Calculated properties

| compound | symmetry | case | functional | remark | result | expt. |
|---|---|---|---|---|---|---|
| CaPdAgSi2 | I-4m2 | - | WC | - | density of states within about 0.2 eV of the Fermi level 0.439 states/eV per atom | - |
| AsAuBa$_{2}$ | Fm$\bar{3}$m | - | r2SCAN meta-GGA | - | density 7.149 g/cm³; mean distance to the nearest neighbour 3.455 Å; lattice constant a 7.978 Å; mean distance from the As site to its 8 nearest neighbours 3.455 Å | - |
| TiO | P-6m2 | - | MS-PBEl | - | density of states within about 0.2 eV of the Fermi level 0.030 states/eV per atom | - |
| Ge$_{3}$Si | P$\bar{4}$m2 | at 2 GPa | Tersoff (force field) | - | volume 21.4 Å³/atom | - |
| Fe2CoGe | P4/mmm | +1% biaxial strain in the (100) plane | r2SCAN+rVV10 | - | density of states within about 0.2 eV of the Fermi level 0.656 states/eV per atom; mean Fermi velocity 4.148 10⁵ m/s; spin polarisation near the Fermi level -46.57 %; largest spin moment on one atom 2.895 μB; energy relative to the unstrained cell 1.216 meV/atom; mean in-plane stress, positive in tension 1.540 GPa | - |
| Al$_{2}$C$_{3}$Ta | P$\bar{3}$m1 | +1% biaxial strain in the (10-10) plane | MACE-MPA-0 (machine-learned potential) | without LO-TO splitting | top optical phonon 591 cm-1 | - |
| stannite Cu2HgGeS4 | I-42m | - | PET-OMat-S (machine-learned potential) | - | energy of formation -0.29 eV/atom | - |
| Pt$_{2}$Si$_{2}$TiZr | P$\bar{4}$m2 | -1.6% biaxial strain in the (100) plane | r2SCAN meta-GGA | - | volume 17.6 Å³/atom | - |
| K2GeMoN4 | I-4 | - | SOGGA | - | volume 16.4 Å³/atom | - |
| Al$_{3}$MgSr | I$\bar{4}$m2 | - | r2SCAN meta-GGA | - | lattice constant a 4.475 Å; lattice constant c 11.78 Å; density 2.716 g/cm³; mean distance to the nearest neighbour 2.840 Å | - |
| vulcanite copper monotelluride | Pmmn | +4.5% biaxial strain in the (001) plane | optPBE-vdW | - | density of states within about 0.2 eV of the Fermi level 0.507 states/eV per atom; mean Fermi velocity 5.329 10⁵ m/s; mean in-plane stress, positive in tension 2.312 GPa | - |
| SnS$_{2}$ (tin disulfide) | Fd$\bar{3}$m | -3.6% uniaxial strain along [001] | RS-DDH | - | computed band gap 2.13 eV | SnS2 (P-3m1): band gap = 2.1 eV (n-type) |
| Be$_{4}$CdTe$_{5}$ | I$\bar{4}$m2 | - | HSE06 hybrid DFT | - | computed smallest direct gap 2.557 eV | - |
| CuTi2P3 | P-4m2 | - | r2SCAN meta-GGA | - | density of states within about 0.4 eV of the Fermi level 0.456 states/eV per atom; highest zone-centre vibration of the computed cell 374.1 cm⁻¹ | - |
| Ti3Ga | P63/mmc | on the lattice of Ti3Sn | DFT-LDA | - | density of states within about 0.2 eV of the Fermi level 0.999 states/eV per atom | - |
| PtRh | Pm$\bar{3}$m | - | r2SCAN+SOC | - | density of states within about 0.2 eV of the Fermi level 1.551 states/eV per atom | - |